{"compound": "titanium(IV) carbide", "space_group": "Fm-3m", "system": "N trapped at a vacancy of Ti", "method": "RPBE on rescaled r2SCAN geometries", "remark": "not checked against measurements; the lowest interstitial has a host atom off its site, which may take a high barrier to reach; in the undisturbed crystal it would dissolve less, bind to vacancies much more strongly and perhaps move faster; the lone vacancy reconstructs, with host C displaced off the lattice sites", "common logarithm of the vacancy content per matrix atom that puts half of the N in N–vacancy complexes at 100 °C": -37.2, "common logarithm of the vacancy content per matrix atom that puts half of the N in N–vacancy complexes at 400 °C": -20.2, "common logarithm of the vacancy content per matrix atom that puts half of the N in N–vacancy complexes at 800 °C": -12.4}
{"compound": "metallic silver", "space_group": "Fm-3m", "system": "N trapped at a vacancy", "method": "RPBE on rescaled r2SCAN geometries", "remark": "not checked against measurements; a site further from the vacancy may bind it more", "common logarithm of the vacancy content per matrix atom that puts half of the N in N–vacancy complexes at 100 °C": -2.0, "common logarithm of the vacancy content per matrix atom that puts half of the N in N–vacancy complexes at 400 °C": -1.6, "common logarithm of the vacancy content per matrix atom that puts half of the N in N–vacancy complexes at 800 °C": -1.3}